First-principles data

Compound & Space group & System & Theory & Computed band-gap energy [eV] \\
\hline
AgZnInSe3 & C2221 & - & HSE06 & 1.21 \\
monoclinic lithium zinc orthogermanate & Pc & - & HSE06 & 5.05 \\
rhombohedral ordered Mg0.5Hg0.5Se0.5S0.5 & R3m & start: r²SCAN & GW (G0W0@r2SCAN) & 1.48 \\
trigonal Al15Ge16WO48 & P312 & - & HSE06 & 1.67 \\